ZrAl intermetallic [#123], under uniaxial strain of -0.8% in the [001] direction
functional: vdW-DF-C09
cell volume per atom: 18.9 Å³/atom

YSc2N3 [P21/m]
functional: PBEsol
cell volume per atom: 12.2 Å³/atom